First-principles data

compound  space group  case  theory  remark  result
Co2Pd3Pt3  Fmmm  -  HISS  not the ground state  density of states N(E) averaged over approximately E<sub>F</sub> ± 0.4 eV 0.442 states/eV per atom; spin polarization near E<sub>F</sub> -25.22 %; maximum site-projected spin moment 2.736 μB
GaAlSe2  P-6m2  -  rMGGAC  doubtful  effective mass of electrons 0.83 m0
monoclinic Ba<sub>2</sub>Mg<sub>6</sub>Si<sub>2</sub>Ge  Cm  -  r²SCAN  -  cell volume per atom 26 Å^3/atom
rhombohedral PtCo<sub>3</sub>Ni  R3m  +0.75% uniaxial strain along [010]  HSEsol  -  net magnetization 1.4 μB per atom
triclinic Bi<sub>2</sub>Sb<sub>4</sub>Se<sub>9</sub>  P-1  -  HSE06+D3(BJ)  -  effective mass of electrons 0.14 m0
monoclinic C<sub>2</sub>H<sub>5</sub>Cl  P2<sub>1</sub>/c  -  HSE06+D3(BJ)  -  calculated E<sub>g</sub> 7.4 eV
monoclinic MnAu<sub>8</sub>Cu<sub>2</sub>  C2/m  -  GGA-PBEsol  -  cell volume per atom 16 Å^3/atom
CSe2  Pnma  at 8 GPa  HSE06+D3  -  calculated lowest direct band-gap energy E<sub>dir</sub> 1.535 eV
trigonal ordered HfS<sub>1.2</sub>Te<sub>0.8</sub>  P3m1  +2.25% biaxial strain in the (0001) plane  HSE06+D3(BJ)  -  calculated E<sub>g</sub> 0.5 eV
trigonal ordered MoTaS<sub>2.5</sub>Te<sub>1.5</sub>  P3m1  -  rSCAN  doubtful  density of states N(E) averaged over approximately E<sub>F</sub> ± 0.4 eV 0.330 states/eV per atom; spin polarization near E<sub>F</sub> -15.69 %
triclinic C<sub>14</sub>H<sub>14</sub>N<sub>4</sub>Se<sub>6</sub>  P-1  -  r2SCAN+D3(BJ)  -  calculated density 2.793 g/cm³; ⟨d<sub>NN</sub>⟩ 1.236 Å; unit cell dimension a 3.103 Å; lattice parameter b 9.704 Å; c lattice constant 14.24 Å; mean first-shell distance at the Se site 1.879 Å
tetragonal Mg<sub>2</sub>Au<sub>5</sub>P<sub>2</sub>  P4/mmm  -  GGA-PBEsol  -  cell volume per atom 17 Å^3/atom